First-principles data

We ran r2SCAN meta-GGA on the (10-14) surface of Pb2TeS (R-3m) and found that its surface energy is 0.22 J/m². When the (010) surface of Hf2Ni2Si3 (Cmcm) is calculated with the study of adsorption in HSE06 (starting from r²SCAN's structures), the adsorption energy of H by HSE06 is 0.03 eV, the adsorption energy of S by HSE06 is -1.75 eV and the adsorption energy of H less that of S by HSE06 is 1.78 eV.